Q: What does DFT (PBEsol) give for the band of the rock of SiH3 bonded to Ge (2 modes per cell) at the reacting site after the step SiH3Cl(g) → SiH3* + Cl* (at neighbouring atoms of two dimers in one row (bare Ge and bare Ge)) on H/Si(001)-(2×1) (fully covered apart from the reacting sites) (in-plane cell area of 2.4 nm²) (remark: not checked against measurements; the product may have lower forms; rough, from few k-points)?
A: The infrared intensity (per cell, summed over both in-plane directions) is 15 km/mol.